Calculated properties

Formula & Space group & System & Theory & Remark & Theoretical band-gap energy [eV] \\
\hline
InRu4Hf5 & No. 123 & (110) slab, 6.7 Å thick layer & HSE06 & - & 0.00 \\
Pt3Ni3Co4 & No. 65 & - & PBEsol+DMFT & - & 0.00 \\
BiSn3In4Au4 & No. 6 & - & HSEsol & - & 0.00 \\
PdCoTi2 & No. 65 & - & optB86b-vdW & - & 0.00 \\
Ga2Co2Sr & No. 129 & - & OFR2 & - & 0.00 \\
NiCuIn4 & - & (101) film, about 7 Å thick ({111} on the underlying cubic axes), with Sn for the outermost In & HSE06 & - & 0.00 \\
Y4CTe2 & No. 12 & (001) slab, 21.8 Å thick layer & r²SCAN & - & 0.00 \\
Mo2BaF8 & No. 71 & (010) slab, 4.2 Å thick layer & HSE06 & not the ground state & 3.50 \\
CaC4O4 & No. 141 & (110) slab, 7.3 Å thick layer & HSE06 & - & 5.03 \\
CoRuTi2Si2 & No. 31 & (100) slab, 7.6 Å thick layer & HSEsol & - & 0.00 \\
GaPdLa & No. 189 & (10-10) slab, 6.2 Å thick layer & r²SCAN & - & 0.00 \\
LaPt2PdSi2 & P-3m1 & (11-20) surface, 10.5 Å film & r²SCAN & - & 0.00 \\